Crystal  Space group  Case  Functional  Remark  E_f [eV]
WNbSe3Te  No. 156  neutral vacant W site, 24-atom cell, chemical potentials of the pure elements  optB88-vdW  -  2.63
Ti4Si3Ge  No. 10  neutral Ti-on-Si antisite defect (site 2 of 3), 32-atom cell, chemical potentials of the pure elements  DFT (LDA)  doubtful: it includes the strain energy of another functional's geometry  0.62
Zr2S3Se  P3m1  neutral Se-on-S antisite (site 3 of 3), 24-atom cell, from the pure elements  PET-OMat-S (machine-learned potential)  doubtful: it includes the strain energy of another functional's geometry  0.39
SnSi5C6  P3m1  neutral C vacancy (site 2 of 6), 48-atom cell, from the pure elements  PET-OMat-S (machine-learned potential)  -  3.28
GeSi4C  Imm2  neutral Si vacancy (site 4 of 4), 30-atom cell, from the pure elements  SevenNet-l3i5 (machine-learned potential)  doubtful: it relaxed to a cell whose proportions differ from the given one's by over 8%  1.77
β-tin silicon  No. 141  neutral C in an interstitial position, 32-atom cell, chemical potentials of the pure elements  DFT (r2SCAN)  doubtful: it includes the strain energy of another functional's geometry  1.93
MoTe4Br  -  neutral vacant Te site (site 1 of 4) in a sheet, 36-atom cell, chemical potentials of the pure elements  DFT (PBEsol)  -  1.91
KCrP2S7  No. 5  neutral P-on-S antisite defect (site 3 of 4), 33-atom cell, chemical potentials of the pure elements  SevenNet-l3i5 (machine-learned potential)  -  1.32
wurtzite AlAs  P63mc  neutral O interstitial, 36-atom cell, Al-rich  DFT (PBEsol)  -  -1.70
Zr3Te2S  R32  neutral Te vacancy, 24-atom cell, from the pure elements  PET-OMat-S (machine-learned potential)  -  3.46
Mg2CdZnS4  No. 160  neutral vacant S site (next to 3 Mg and 1 Zn), 32-atom cell, chemical potentials of the pure elements  DFT (PBEsol)  -  3.90
alpha-SnO  P4/nmm  neutral H interstitial, 32-atom cell, Sn-rich  PET-OMAD-S (machine-learned potential)  doubtful: it includes the strain energy of another functional's geometry  1.24